Calculated properties

[DD-PBE0 on HSE06 geometries] wurtzite GaN (space group P63mc), Cd on Ga's site next to Sc on Ga's site, charge 0, spin 1/2, about Cs symmetry, nucleus: Ga with 4 N at 1.93 to 1.95 Å, 1.95 Å from the atom with the most spin, mean of 2 alike: CQ(⁶⁹Ga) = 13.7 MHz, integrated spin magnetization in the atom's Voronoi volume = -0.005 electrons
[r²SCAN on HSE06 geometries] monoclinic gallia, Ca-on-Ga substitution adjacent to a Ge-on-Ga substitution, charge +1, spin 1/2, on the Ga site with 4 O at a mean 1.84 Å and the Ga site with 6 O at a mean 2.00 Å, about C1 symmetry, nucleus: Ga with 6 O at 1.94 to 2.09 Å, 4.4 Å from the atom with the most spin: CQ(⁶⁹Ga) = 12.0 MHz, integrated spin magnetization in the atom's Voronoi volume = 0.000 electrons